{"formula": "TiF₄/SiHCl₃/H₂ thermal ALD of TiSi₂ on Si/Ti-terminated C54-TiSi₂(131) (a < b < c axes)", "case": "doses: 10 Pa for 2 s then 100 Pa for 10 s then 100 Pa for 10 s, with 5 s purges", "xc": "a mean-field microkinetic model on RPBE//rev-vdW-DF2 (worse than guessing on published processes)", "remark": "this model missed its lab check; some by-products' volatility is assumed; no growth of TiSi2; that may be false, as this functional puts deposition too far uphill", "net growth per cycle (GPC) of Si at 100 °C [atoms/nm²]": 0.011, "net growth per cycle (GPC) of Ti at 100 °C [atoms/nm²]": 0.00, "net growth per cycle (GPC) of Si at 200 °C [atoms/nm²]": 0.00, "net growth per cycle (GPC) of Ti at 200 °C [atoms/nm²]": 0.00, "net growth per cycle (GPC) of Si at 300 °C [atoms/nm²]": -0.048, "net growth per cycle (GPC) of Ti at 300 °C [atoms/nm²]": -0.024}
{"formula": "thermal ALD of ZrSi₂ on Si-terminated ZrSi₂(021) (axes c < a < b) from ZrI₄, then Si₂H₆", "case": "doses: 10 Pa for 2 s then 100 Pa for 10 s, with 5 s purges", "xc": "a mean-field microkinetic model on optB88-vdW//rev-vdW-DF2 (worse than guessing on published processes)", "remark": "this model missed its lab check; some by-products' volatility is assumed; self-limited growth", "net growth per cycle (GPC) of Si at 300 °C [atoms/nm²]": 0.36, "net growth per cycle (GPC) of Zr at 300 °C [atoms/nm²]": 0.18, "net growth per cycle (GPC) of Si at 400 °C [atoms/nm²]": 2.0, "net growth per cycle (GPC) of Zr at 400 °C [atoms/nm²]": 1.0}
{"formula": "thermal ALD of WSi₂ on Si-terminated tetragonal WSi₂(112) using W(C₆H₆)₂ and then SiH₄", "case": "doses: 10 Pa for 2 s then 100 Pa for 10 s, with 5 s purges", "xc": "a mean-field microkinetic model on RPBE//rev-vdW-DF2 (worse than guessing on published processes)", "remark": "this model missed its lab check; the model has no sink for the precursor's carbon, so any that stays limits growth; saturation is unsure, as dense layers rebuild the surface; no growth of WSi2, with solid SiC favoured; that may be false, as this functional puts deposition too far uphill", "net growth per cycle (GPC) of Si at 400 °C [atoms/nm²]": 0.0080, "net growth per cycle (GPC) of W at 400 °C [atoms/nm²]": 0.00}
{"formula": "thermal ALD of RhSi on Si-terminated MnP-type RhSi(011) (axes b < a < c) from [RhCl(CO)2]2, then SiHCl3, then H2", "case": "doses: 10 Pa for 2 s then 100 Pa for 10 s then 100 Pa for 10 s, with 5 s purges", "xc": "a mean-field microkinetic model on optB88-vdW//rev-vdW-DF2 (worse than guessing on published processes)", "remark": "this model missed its lab check; growth from the precursor alone may be false; the model has no sink for the precursor's carbon, so any that stays limits growth; saturation is unsure, as dense layers rebuild the surface; self-limited growth, off the film's composition", "net growth per cycle (GPC) of Si at 200 °C [atoms/nm²]": 0.013}